We ran r2SCAN + Landauer transport on the L12 Al3Sc(111) / about 10 Å of melt-quenched TiN / L12 Al3Sc(111) junction (mean of 3 small samples, listed from the bottom up, close-packed rows parallel, the two leads twinned) (remark: this method missed its lab check on sharp joins of pure metals; a learned potential made the glass; the film has reacted with the leads; it has moments that may be an artifact) and found that its resistance–area product (RA) is 5.43 fΩ m².

When CaRhIn4 (Pmma) (relaxed using the r2SCAN functional, b the shortest axis and a the longest) is calculated with PBEsol + Boltzmann transport with a constant mean free path (remark: the same calculation in r2SCAN missed its lab check), the apparent carrier concentration from the magnitude of the mean Hall coefficient at 295 K is 0.860 ×10²² cm⁻³ and the Hall-effect mobility at 295 K per nm of carrier mean free path is 2.53 cm²/(V s).

When the reaction Si-O + H2O → Si-OH + H-O of one molecule with one Si-O bond in Si28B6P4O75 model of BPSG with three B and two P for every 14 Si (at one 1.66 Å bond picked for a low transition state, with the attacked Si bonded to 4 O, and the leaving O to 1 P and 1 Si at an angle of 123° to the bond, before the molecule comes) is calculated with r2SCAN+rVV10 (remark: the glass is a bond-switching model), the net Bader charge of the silicon atom under attack is 3.26 e and the Bader charge q(O) of the leaving atom is -1.59 e.

When a zero-bias (short-circuit) wurtzite AlN(0001) capacitor with two NbO2-terminated SrNbO3(001) contacts (8 cation planes thick, cubic perovskite SrNbO3 strained to fit the film, abrupt single-domain model, at the interface that the polarization points away from) is calculated with r2SCAN+rVV10 (remark: not checked against measurements; the electrode is strained by up to 5.7%; an electrode reconstructed), the film–electrode spacing, measured from the outermost cations to the first electrode plane is 2.89 Å, the first-layer buckling of the electrode is 0.81 Å, the electrode Bader charge (half nearest the interface) is 4.06 e/nm², the Bader atomic charge averaged over the film's outermost N atoms is -2.18 e and the maximum height of the film's N atoms above its outermost cation plane is 0.73 Å.

When interstitial Si in zinc-blende GaSb (F-43m) (with the pure elements as reservoirs) is calculated with rev-vdW-DF2 with HSE06 band edges (remark: an unsure finite-size correction; a lower state may be missing; not checked against measurements), the formation energy (E_F = E_g/2) is 3.02 eV and the thermodynamically stable charge state at E_F = E_VBM + E_g/2 is 2 e.

When the reaction [C2H5S]* + Mo(CO)6 → [C2H5S]Mo(CO)5* + CO at a full inhibitor layer of ethanethiol (bound by EtSH + OH* → C2H5S* + H2O; 4.5 per nm²), less one molecule per cell, on amorphous Al2O3 with 7.2×10¹⁴ OH/cm² (supercell area 1.11 nm², p_gas = 10 Pa) is calculated with transition-state theory on ωB97M-V//r2SCAN+rVV10 (remark: not checked against measurements; one patch of a glass that a learned potential made; the slab has a lower form; with estimated vibrations), the log10 of the net rate per site in s⁻¹ at 150 °C, ignoring competing reactions is -7.0, the log10 of the net rate per site in s⁻¹ at 250 °C, ignoring competing reactions is -5.7 and the log10 of the net rate per site in s⁻¹ at 350 °C, ignoring competing reactions is -4.7.

We ran PBEsol + Landauer transport on the Σ33 (441)[1-10] symmetric tilt grain boundary in fcc Ag (remark: the same calculation in r2SCAN missed its lab check; a lower structure may exist; may depend on the cell's size) and found that its resistance–area product (RA) is 0.217 fΩ m², its mean electron reflection probability is 16.3 % and its specific Landauer conductance (per unit area) is 0.7502 ×10¹⁵ S/m².

We ran HSE06 + transition-state theory with r2SCAN prefactors on two H trapped at one O vacancy in amorphous In–Zn–O with an In:Zn cation ratio of 1:1 (mean across sites) (remark: a learned potential made the glass; not checked against measurements; a larger cell would probably lower r2SCAN's barrier at most sites) and found that its log10 of the lowest-barrier reaction rate (per second) from two H on metals to H2 at 100 °C in charge state 0 is -3.4, its log10 of the lowest-barrier reaction rate (per second) from two H on metals to H2 at 250 °C in charge state 0 is 1.2 and its log10 of the lowest-barrier reaction rate (per second) from two H on metals to H2 at 400 °C in charge state 0 is 3.8.

When the gas-phase reaction ZnCl2 + H2S → ZnCl(SH) + HCl is calculated with PBE0-D3(BJ), the absolute value of the TS imaginary frequency is 432 cm-1, the R_TS(S-H) for bond breaking is 1.749 Å, the R_TS(Zn-Cl) for bond breaking is 2.438 Å, the d_TS(Cl-H), forming bond is 1.496 Å and the d_TS(Zn-S), forming bond is 2.272 Å.

When the reaction Sc* + SiCl4(g) → [1 Si in Sc's place, with 1 Cl adsorbed]* + ScCl3(g) at a top Sc atom (originally bonded to 5 O) on bare bixbyite Sc2O3(111) surface (1.67 nm^2 surface supercell) is calculated with r2SCAN+rVV10 (remark: not checked against measurements), the reaction energy of the conversion is -1.10 eV.

When Cu diffusing interstitially in ordered Hf0.5Zr0.5O2 (Pc) (an ordered alloy, path: the lowest for long-range travel along one line, charge +1) is calculated with r2SCAN (remark: a rival form or path lies close; not checked against measurements), the lowest principal value of the migration dipole tensor, P_saddle − ⟨P_ground⟩ with the ground state averaged over its orientations (positive when it dilates the lattice) is -2.5 eV, the intermediate principal component of the activation elastic dipole, saddle point minus orientation-averaged ground state (positive if it expands the crystal) is 1.8 eV and the largest principal value of the saddle-point elastic dipole tensor relative to the orientationally averaged ground-state dipole tensor (positive for lattice expansion) is 13.1 eV.

We ran r2SCAN on C_N in aluminum nitride (overall spin moment 0 μB when the defect charge is +3, 1 μB when it is +2) (remark: one charge is never the lowest (negative U); the spin is unsure; one charge would lose its carrier to a band; such values missed their lab check) and found that its luminescence band width at 0 K for capture of an electron by the defect with charge +3 is 0.64 eV.